MoSTe (space group Imm2), sheet, 2-layer
functional: r2SCAN+rVV10
calculated smallest valence-to-conduction band gap at the same k-point: 1.251 eV

BIr₆Sc₂ (space group Fm3̄m)
functional: PET-OMAD-S (machine-learned potential)
remark: without LO-TO splitting
highest-frequency Γ mode without LO–TO splitting: 692 1/cm

Al₅Cr (space group C2/c), Mn substituting for Cr (MnCr), sublattice concentration 1/6
functional: DFT (LDA)
density of states N(E) averaged over approximately EF ± 0.4 eV: 0.393 states/eV per atom
net spin magnetic moment per cell: 0.000 Bohr magnetons
largest atomic spin magnetic moment: 0.000 Bohr magnetons

CaCu₄Mg₂, (100) film, thickness t ≈ 13 Å (ordered-cell indices), Co substitution at the outermost Cu sites
functional: DFT-HSE06
calculated bandgap energy: 0.00 eV

Ag₂BaSn₂ (space group I4/mmm), Ca substituting for Ba (CaBa), sublattice concentration 1/5
functional: DFT-r2SCAN
density of states N(E) averaged over approximately EF ± 0.4 eV: 0.362 states/eV per atom

CaIn₄MgNi₂ (space group Amm2)
functional: DFT-HSE06
calculated bandgap energy: 0.00 eV

Cs₃HO₈Se₂ phase III, Rb substituting for Cs (RbCs) (9-fold site), sublattice concentration 1/6
functional: DFT-HSE06
lattice constant a: 11.37 Å
unit cell dimension b: 6.314 Å
cell length c: 8.824 Å
average distance from the impurity site to the 9 nearest atoms: 3.234 Å
relative change in volume per atom: -1.673 %

ScV2 (space group I4/mmm), (110) surface, 4.5 Å film
functional: DFT (LDA)
density of states N(E) averaged over approximately EF ± 0.2 eV: 1.677 states/eV per atom

AlCu₅Pt₆ (space group C2/m)
functional: r2SCAN+rVV10
density of states N(E) averaged over approximately EF ± 0.4 eV: 0.567 states/eV per atom

Ag₆Al (space group C2/m), Pt substituting for Ag (PtAg) (next to 11 Ag and 1 Al), sublattice concentration 1/24
functional: DFT-PBEsol
energy of substitution: -0.30 eV

Cd₂HgSe₂Te (space group Cm), (0 1 0) surface, 8.8 Å slab
functional: DFT-r2SCAN
calculated smallest valence-to-conduction band gap at the same k-point: 1.430 eV

Pt₂ScSn (space group P6₃/mmc), neutral interstitial O (Oᵢ), supercell size: 32 atoms, reference: pure elements
functional: DFT-r2SCAN
energy of formation: -1.68 eV

Ba₂Si (space group Pnma), (0 0 1) surface, 14.9 Å slab
functional: optB88-vdW
valence band maximum below the vacuum level: 2.18 eV

ordered Ba₀.₇₅Ca₀.₂₅, (110) film, approximately 14 Å thick, with La on the outermost Ba sites
functional: DFT-PBEsol
average nearest-neighbour interatomic distance: 3.702 Å
vertical height h between the lowest and highest atoms: 9.761 Å
distance from a substituent to the closest unsubstituted atom of the slab: 3.543 Å

vacancy-ordered double perovskite Br₆Cs₂Hf (space group Fm3̄m), (1 1 1) surface, 18.7 Å slab
functional: rMS-RPBEl
CBM depth below vacuum: 2.62 eV

Ba₂Mg₄SbSn₃ (space group P4̄m2), neutral Sn self-interstitial (Snᵢ), supercell size: 40 atoms, reference: pure elements
functional: DFT-PBEsol
remark: doubtful
energy of formation: 2.20 eV